DFT results

a-Si3N4 slab terminated by NH2 (4.3 nm⁻²) and NH (4.3 nm⁻²), reaction [C5HF6O2]* + MoCl5 → Cl* + [C5HF6O2]MoCl4 at a full inhibitor layer of hexafluoroacetylacetone (enol) (bound by Hhfac + NH2* → C5HO2F6* + NH3; 1.7 per nm²), less one molecule per cell,, supercell area 1.16 nm², p_gas = 10 Pa
functional: transition-state theory on optB88-vdW//r2SCAN+rVV10
remark: not checked against measurements; a higher saddle may lie on the way; its edge-sharing tetrahedra may be unusually reactive; one patch of a glass that a learned potential made; other bonds change too; the slab has a lower form; with estimated vibrations
log10 of the rate constant of the reaction from the adsorbed state in s⁻¹ (400 °C): -2.6

clean (0001) facet of Ru, reaction Hf(NEtMe)4 → C12H31HfN4* + H* (by C-H scission; Hf(NEtMe)4 = tetrakis(ethylmethylamido)hafnium) at a full inhibitor layer of acetylacetone (enol) (bound by Hacac → C5H7O2* + ½ H2; 2.5 per nm²), less one molecule per cell,, supercell area 1.57 nm², p_gas = 10 Pa
functional: transition-state theory on optB88-vdW//r2SCAN+rVV10
remark: not checked against measurements; with estimated vibrations
log10 of the rate constant of the reaction from the adsorbed state in s⁻¹ (250 °C): 3.9

a-HfO2 (6.7 OH/nm²), reaction O-H* + HfCl4 → O-HfCl3* + HCl at a full inhibitor layer of HCOOH (bound by HCOOH + OH* → CHO2* + H2O; 6.7 per nm²), less one molecule per cell,, supercell area 1.19 nm², p_gas = 10 Pa
functional: transition-state theory on optB88-vdW//r2SCAN+rVV10
remark: not checked against measurements; from a constrained structure, not a true saddle; one patch of a glass that a learned potential made; with estimated vibrations
log10 of the rate constant of the reaction from the adsorbed state in s⁻¹ (250 °C): -9.0

a-SiO2 (4.1 OH/nm²), reaction O-H* + Ru(PhEt)(Et-chd) → O-Ru(PhEt)(Et-chd·H)* (Ru(PhEt)(Et-chd) = (1-ethyl-1,4-cyclohexadiene)(ethylbenzene)ruthenium) at a full inhibitor layer of bis(dimethylamino)dimethylsilane (bound by SiMe2(NMe2)2 + H* → SiC4H12N* + C2H7N; 2.1 per nm²), supercell area 1.45 nm², p_gas = 10 Pa
functional: transition-state theory on HSE06-D3(BJ)//r2SCAN+rVV10
remark: not checked against measurements; a structure isn't fully relaxed; from a constrained structure, not a true saddle; includes a rearrangement of the surface; one patch of a glass that a learned potential made; the slab has a lower form; with estimated vibrations
log10 of the rate constant of the reaction from the adsorbed state in s⁻¹ (250 °C): -27.7

clean (0001) facet of Co, reaction [C6H17N2Si]* + CoCp2 → C5H5* + [C6H17N2Si]Co(C5H5)* (CoCp2 = bis(cyclopentadienyl)cobalt) at a full inhibitor layer of bis(dimethylamino)dimethylsilane (bound by SiMe2(NMe2)2 → SiC6H17N2* + ½ H2; 0.7 per nm²), supercell area 1.47 nm², p_gas = 10 Pa
functional: transition-state theory on rev-vdW-DF2//r2SCAN+rVV10
remark: not checked against measurements; with estimated vibrations
log10 of the rate constant of the reaction from the adsorbed state in s⁻¹ (250 °C): -1.2

wurtzite CoO(0001) with 5.7 bridging OH per nm² (a model of cobalt's native oxide), reaction O-H* + Ru(tmm)(CO)3 → O-Ru(CO)3(tmm·H)* (Ru(tmm)(CO)3 = tricarbonyl(trimethylenemethane)ruthenium) at a full inhibitor layer of acetylacetone (enol) (bound by Hacac + OH* → C5H7O2* + H2O; 2.8 per nm²), less one molecule per cell,, 1.40 nm² cell, gas at 10 Pa
functional: transition-state theory on HSE06-D3(BJ)//r2SCAN+rVV10
remark: not checked against measurements; from a constrained structure, not a true saddle; the true top may be higher; with estimated vibrations
log10 of the rate constant of the reaction from the adsorbed state in s⁻¹ (250 °C): -4.1

AlN(0001) with 0.75 ML NH2 and 0.25 ML NH3 on the surface Al atoms, after the reaction N-H* + MoO2Cl2 → N-MoO2Cl* + HCl, reaction MoO2Cl* + H2 → MoHOCl(OH)*, supercell area 1.00 nm², p_gas = 10 Pa
functional: transition-state theory on optB88-vdW//r2SCAN+rVV10
remark: not checked against measurements; the polar slab has an unscreened field; the precursor's own reaction is doubtful; the reference surface relaxed to a lower form; with estimated vibrations
log10 of the rate constant of the reaction from the adsorbed state in s⁻¹ (250 °C): -7.1

clean (110) facet of W, reaction Ru(tmm)(CO)3 → C7H5O3Ru* + H* (by C-H scission; Ru(tmm)(CO)3 = tricarbonyl(trimethylenemethane)ruthenium) at a full inhibitor layer of acetic acid (bound by AcOH → C2H3O2* + ½ H2; 7.4 per nm²), supercell area 1.48 nm², p_gas = 10 Pa
functional: transition-state theory on optB88-vdW//r2SCAN+rVV10
remark: not checked against measurements; from a constrained structure, not a true saddle; the inhibitors move aside, over an unknown barrier; with estimated vibrations
log10 of the rate constant of the reaction from the adsorbed state in s⁻¹ (250 °C): -38.4

adsorbate-free (111) surface of CoSi2 whose outermost trilayer is Si-Co-Si, reaction SiMe3(NMe2) → SiMe3* + NMe2* (SiMe3(NMe2) = (dimethylamino)trimethylsilane), supercell area 1.10 nm², p_gas = 10 Pa
functional: transition-state theory on rev-vdW-DF2//r2SCAN+rVV10
remark: this method missed its lab check on sticking probabilities; with estimated vibrations
log10 of the rate constant of the reaction from the adsorbed state in s⁻¹ (250 °C): 3.5

a-Al2O3 (7.2 OH/nm²), reaction O-H* + Mo(PhEt)2 → O-Mo(PhEt)(PhEt·H)* (Mo(PhEt)2 = bis(ethylbenzene)molybdenum) at a full inhibitor layer of butylphosphonic acid (bound by BuPO3H2 + OH* → PC4H10O3* + H2O; 5.4 per nm²), supercell area 1.11 nm², p_gas = 10 Pa
functional: transition-state theory on HSE06-D3(BJ)//r2SCAN+rVV10
remark: not checked against measurements; a surface atom is drawn up, over an unknown barrier; crowded by its periodic images; from a constrained structure, not a true saddle; one patch of a glass that a learned potential made; the reference layer relaxed to a lower form; the slab has a lower form; with estimated vibrations
log10 of the rate constant of the reaction from the adsorbed state in s⁻¹ (250 °C): -143.8

Cu2O(100) with 5.6 bridging OH per nm² (a model of copper's native oxide), reaction Ti(NMe2)4 → Ti(NMe2)3* + NMe2* (with further changes of bonds; Ti(NMe2)4 = tetrakis(dimethylamido)titanium), 1.43 nm² cell, gas at 10 Pa
functional: transition-state theory on HSE06-D3(BJ)//r2SCAN+rVV10
remark: r2SCAN+rVV10 missed its lab check on sticking probabilities; with estimated vibrations
log10 of the rate constant of the reaction from the adsorbed state in s⁻¹ (250 °C): 3.5

clean (111) facet of Cu, reaction RuCp2 → Ru(C5H5)* + C5H5* (RuCp2 = bis(cyclopentadienyl)ruthenium), supercell area 0.88 nm², p_gas = 10 Pa
functional: transition-state theory on optB88-vdW//r2SCAN+rVV10
remark: r2SCAN+rVV10 missed its lab check on sticking probabilities; the saddle may be that of another motion; with estimated vibrations
log10 of the rate constant of the reaction from the adsorbed state in s⁻¹ (250 °C): -12.0

bare TiN(100) surface, reaction [C6H5N]H* + Ru(EtCp)(dmpd) → [C6H5N]Ru(EtCp)* + Hdmpd (Ru(EtCp)(dmpd) = (2,4-dimethylpentadienyl)(ethylcyclopentadienyl)ruthenium) at a full inhibitor layer of aniline (bound by aniline → C6H6N* + ½ H2; 4.5 per nm²), less one molecule per cell,, supercell area 1.78 nm², p_gas = 10 Pa
functional: transition-state theory on rev-vdW-DF2//r2SCAN+rVV10
remark: not checked against measurements; from a constrained structure, not a true saddle; its electronic state is in doubt; with estimated vibrations
log10 of the rate constant of the reaction from the adsorbed state in s⁻¹ (250 °C): -32.8

clean (110) facet of Mo, reaction [S]* + MoO2Cl2 → Cl* + [S]MoO2Cl* at a full inhibitor layer of hexanethiol (bound by HexSH → C6H13* + S* + ½ H2; 2.6 per nm²), supercell area 1.54 nm², p_gas = 10 Pa
functional: transition-state theory on optB88-vdW//r2SCAN+rVV10
remark: not checked against measurements; from a constrained structure, not a true saddle; with estimated vibrations
log10 of the rate constant of the reaction from the adsorbed state in s⁻¹ (400 °C): 10.0

hydroxylated m-ZrO2(-111) with 4.5 bridging OH/nm², reaction O-H* + Ru(EtCp)(NC4H4) → O-Ru(NC4H4)* + EtCpH (Ru(EtCp)(NC4H4) = (ethylcyclopentadienyl)(pyrrolyl)ruthenium), supercell area 1.33 nm², p_gas = 10 Pa
functional: transition-state theory on rev-vdW-DF2//r2SCAN+rVV10
remark: this method missed its lab check on sticking probabilities; a higher saddle may lie on the way; with estimated vibrations
log10 of the rate constant of the reaction from the adsorbed state in s⁻¹ (250 °C): -3.3

disordered RuO2 layer on Ru(0001), with 3.8 OH per nm² (a model of ruthenium's native oxide), reaction O-H* + RuO4 → O* and (RuO4·H)*, 1.57 nm² cell, gas at 10 Pa
functional: transition-state theory on optB88-vdW//r2SCAN+rVV10
remark: r2SCAN+rVV10 missed its lab check on sticking probabilities; a structure isn't fully relaxed; includes a rearrangement of the surface; its electronic state is in doubt; one patch of a glass that a learned potential made; other bonds change too; with estimated vibrations
log10 of the rate constant of the reaction from the adsorbed state in s⁻¹ (250 °C): 5.4

Si(100)-(2×1) with two H per dimer, one on each dimer atom, reaction Si-H* + PH2(tBu) → Si-PH(tBu)* + H2 (PH2(tBu) = (tert-butyl)phosphine), supercell area 1.18 nm², p_gas = 10 Pa
functional: transition-state theory on optB88-vdW//r2SCAN+rVV10
remark: r2SCAN+rVV10 missed its lab check on sticking probabilities; with estimated vibrations
log10 of the rate constant of the reaction from the adsorbed state in s⁻¹ (250 °C): -5.6

a-TiO2 (4.1 OH/nm²), reaction MoCl5 → MoCl4* + Cl* at a full inhibitor layer of butanethiol (bound by BuSH + OH* → C4H9S* + H2O; 2.7 per nm²), less one molecule per cell,, supercell area 1.46 nm², p_gas = 10 Pa
functional: transition-state theory on optB88-vdW//r2SCAN+rVV10
remark: not checked against measurements; from a constrained structure, not a true saddle; one patch of a glass that a learned potential made; the top may be a constrained point on the way into the layer; with estimated vibrations
log10 of the rate constant of the reaction from the adsorbed state in s⁻¹ (400 °C): 3.4

a-Ta2O5 (4.7 OH/nm²), reaction O-H* + Ru(EtCp)2 → O-Ru(EtCp)* + EtCpH (Ru(EtCp)2 = bis(ethylcyclopentadienyl)ruthenium) at a full inhibitor layer of butylphosphonic acid (bound by BuPO3H2 + OH* → PC4H10O3* + H2O; 4.7 per nm²), less one molecule per cell,, supercell area 1.27 nm², p_gas = 10 Pa
functional: transition-state theory on optB88-vdW//r2SCAN+rVV10
remark: not checked against measurements; from a constrained structure, not a true saddle; one patch of a glass that a learned potential made; the reference layer relaxed to a lower form; the slab has a lower form; with estimated vibrations
log10 of the rate constant of the reaction from the adsorbed state in s⁻¹ (250 °C): -17.6